Q: What does r2SCAN give for LiSbF4 in P213 (remark: without LO-TO splitting)?
A: The maximum zone-center phonon frequency (no LO-TO splitting) is 586 1/cm.

Task: estimate the r2SCAN result for Nb2(PO4)3 in C2/c (remark: without LO-TO splitting).
Answer: maximum zone-center phonon frequency (no LO-TO splitting) 1112 1/cm

Q: What does r2SCAN give for Th3Ge2 in P4/mbm (remark: without LO-TO splitting)?
A: The maximum zone-center phonon frequency (no LO-TO splitting) is 172 1/cm.

Task: estimate the r2SCAN result for K2CuCl4·2H2O in P42/mnm (remark: has imaginary modes; without LO-TO splitting).
Answer: maximum zone-center phonon frequency (no LO-TO splitting) 3415 1/cm

Task: estimate the r2SCAN result for TiCu2P in I41/amd (remark: without LO-TO splitting).
Answer: maximum zone-center phonon frequency (no LO-TO splitting) 366 1/cm

Q: What does r2SCAN give for BaBi2Nb2O9 in Cmc21 (remark: without LO-TO splitting)?
A: The maximum zone-center phonon frequency (no LO-TO splitting) is 879 1/cm.

Q: What does r2SCAN give for MnGe4Se5 in I4 (remark: has imaginary modes; without LO-TO splitting)?
A: The maximum zone-center phonon frequency (no LO-TO splitting) is 170 1/cm.

Task: estimate the r2SCAN result for Ag2SeO4 in Fddd (remark: without LO-TO splitting).
Answer: maximum zone-center phonon frequency (no LO-TO splitting) 835 1/cm

Task: estimate the r2SCAN+U result for La4MnSi3O13 in P63 (remark: without LO-TO splitting).
Answer: maximum zone-center phonon frequency (no LO-TO splitting) 1016 1/cm

Q: What does r2SCAN give for ordered CaGe0.5Si0.5N2 in I-4 (remark: without LO-TO splitting)?
A: The maximum zone-center phonon frequency (no LO-TO splitting) is 855 1/cm.

Task: estimate the r2SCAN result for ZnTiTeO6 in P-31c (remark: without LO-TO splitting).
Answer: maximum zone-center phonon frequency (no LO-TO splitting) 722 1/cm

Q: What does r2SCAN give for HoAl3C3 in P63/mmc (remark: has imaginary modes; without LO-TO splitting)?
A: The maximum zone-center phonon frequency (no LO-TO splitting) is 849 1/cm.

Q: What does r2SCAN give for Cu(AsF6)F in Imma (remark: without LO-TO splitting)?
A: The maximum zone-center phonon frequency (no LO-TO splitting) is 767 1/cm.

Task: estimate the r2SCAN+U result for SrCoO3 in C2/c (remark: has imaginary modes; without LO-TO splitting).
Answer: maximum zone-center phonon frequency (no LO-TO splitting) 678 1/cm

Task: estimate the r2SCAN result for Bi3O3S in R-3 (remark: has imaginary modes; without LO-TO splitting).
Answer: maximum zone-center phonon frequency (no LO-TO splitting) 489 1/cm

Q: What does r2SCAN give for Cu3Ga2(SeO3)6 in P21/c (remark: without LO-TO splitting)?
A: The maximum zone-center phonon frequency (no LO-TO splitting) is 844 1/cm.

Task: estimate the r2SCAN result for Sr6MnN5 in P63/mcm (remark: without LO-TO splitting).
Answer: maximum zone-center phonon frequency (no LO-TO splitting) 702 1/cm

Task: estimate the r2SCAN result for MgS2 in Pa-3 (remark: without LO-TO splitting).
Answer: maximum zone-center phonon frequency (no LO-TO splitting) 499 1/cm

Q: What does r2SCAN give for YCu4Al8 in I4/mmm (remark: without LO-TO splitting)?
A: The maximum zone-center phonon frequency (no LO-TO splitting) is 388 1/cm.

Task: estimate the r2SCAN+U result for Sr2BiNiO6 in I4/m (remark: without LO-TO splitting).
Answer: maximum zone-center phonon frequency (no LO-TO splitting) 621 1/cm

Task: estimate the r2SCAN+U result for AgCrF4 in P21/c (remark: without LO-TO splitting).
Answer: maximum zone-center phonon frequency (no LO-TO splitting) 594 1/cm

Q: What does r2SCAN give for CaAlAsO in P63mc (remark: without LO-TO splitting)?
A: The maximum zone-center phonon frequency (no LO-TO splitting) is 795 1/cm.

Task: estimate the r2SCAN+rVV10 result for GaGeSb in P-3m1 (remark: without LO-TO splitting).
Answer: maximum zone-center phonon frequency (no LO-TO splitting) 253 1/cm

Task: estimate the r2SCAN result for rutile-like MnC4N6 (remark: without LO-TO splitting).
Answer: maximum zone-center phonon frequency (no LO-TO splitting) 2325 1/cm